Simulation summary

An O atom (bonded to 3 In and 1 Ga; 2.98 Å from the defect) at an O vacancy (charge 0; the missing O was bonded to 1 In and 2 Ga; nearest metals In at 1.8 Å, Ga at 1.8 Å, Ga at 2.7 Å, Ga at 3.0 Å and In at 3.6 Å) in amorphous In-Ga-O with In:Ga = 2:1 was studied in r²SCAN (remark: not checked against measurements; a learned potential made the glass; the structure isn't a minimum in HSE06; it may ionize in a larger cell; with the core hole its sign may differ), where its initial-state O 1s core-level binding energy shift relative to the O average in the defect-free film equals 0.22 eV and its change in the atom's initial-state O 1s binding energy on introducing the defect equals -0.07 eV.